Within r2SCAN+D3(BJ), Zn3Bi2S2Cl8 (C2/m) is found to have a mean atomic volume of 23.6 Å³/atom. Within LDA, Pb$_2$ZrSnO$_6$ (R3m, rhombohedral) (-1.6% biaxial strain in the (0001) plane) is found to have a mean atomic volume of 13.6 Å³/atom. Within PBE, Ta$_2$NbWSe$_8$ (P2/m, monoclinic) is found to have a ρ of 8.033 g/cm3, an average nearest-neighbor distance of 2.553 angstrom, a length of lattice vector a of 5.843 angstrom, a unit cell dimension b of 3.434 angstrom, a unit-cell parameter c of 13.09 angstrom and a lattice angle β of the conventional cell of 90.09 °. Within SevenNet-l3i5 (machine-learned potential), ordered Sn$_{0.5}$Ge$_{0.5}$ (Pmma, orthorhombic) is found to have a B$_0$ of 53 GPa.